Computed values

According to LDA, an atomically thin sheet of Sn3S4Se2 (space group C2/m, #12) (2-layer stack) (remark: doubtful) has an electron effective mass of 0.33 electron masses.

According to N12, NaTiAlTaO6 (space group R3, #146) (remark: doubtful) has an electron effective mass of 2.44 electron masses.

At the r2SCAN+D3(BJ)-ATM level, Hf2Pt2GaBi (space group I-42d) shows an electron effective mass of 0.70 electron masses.

According to PBEsol, Al5P2AsSb2 (space group Imm2, #44) has an electron effective mass of 0.34 electron masses.

According to rVV10, an atomically thin sheet of SbSeCl (space group R-3m, #166) (2-layer stack) has an electron effective mass of 0.18 electron masses.

At the PBEsol level, Sc4MoWO12 (space group Amm2) shows an electron effective mass of 2.29 electron masses.

At the optPBE-vdW level, MgBeHg4S6 (space group Cm, #8) shows an electron effective mass of 0.11 electron masses.

According to LDA, Ca2ScTaO6 (space group Fm-3m, #225) has an electron effective mass of 0.51 electron masses.

At the PBEsol level, Ta4Pt4Al3In (space group P-43m, #215) shows an electron effective mass of 0.16 electron masses.

According to HISS, an atomically thin sheet of YZnPS (space group R-3m, #166) (2-layer stack) has an electron effective mass of 0.28 electron masses.

At the r2SCAN level, Cs2AgBiI2Br4 (space group I4/mmm, #139) shows an electron effective mass of 0.27 electron masses.

At the rev-vdW-DF2 level, SiS2 (space group P42/nmc) shows an electron effective mass of 0.38 electron masses.

According to mTASK, an atomically thin sheet of HfSSe (space group C2/m, #12) (layer number N = 1) has an electron effective mass of 0.39 electron masses.

According to LDA, Mg4TeSeCl4 (space group C2/m, #12) has an electron effective mass of 0.44 electron masses.

According to r2SCAN+D3(BJ)-ATM, a sheet of CdI2 (space group R-3m) (2 layers) has an electron effective mass of 0.46 electron masses.

According to r2SCAN+D3(BJ), AlIn5Ga2Te2Se6 (space group Pm, #6) has an electron effective mass of 0.11 electron masses.

At the LDA level, Zn2HgS3 (space group P1, #1) shows an electron effective mass of 0.17 electron masses.

At the rev-vdW-DF2 level, a sheet of Hf3Zr2S5Se5 (space group Cm) (1 layer) (remark: doubtful) shows an electron effective mass of 0.37 electron masses.

According to r2SCAN, TiSnPtSe6 (space group P312) (remark: doubtful) has an electron effective mass of 1.13 electron masses.

According to r2SCAN+D3(BJ), an atomically thin sheet of Li2TeI6 (space group R-3, #148) (layer number N = 1) (remark: doubtful) has an electron effective mass of 2.34 electron masses.

At the HSE06 level, Mg3Te2Se (space group Immm) (remark: doubtful) shows an electron effective mass of 0.24 electron masses.

According to r2SCAN+SOC, KCdSbCl6 (space group P312, #149) has an electron effective mass of 1.39 electron masses.

According to r2SCAN, Mg2Sn2GeO8 (space group C2/m, #12) has an electron effective mass of 0.32 electron masses.

According to PBEsol, K2SeSO8 (space group P1, #1) has an electron effective mass of 2.47 electron masses.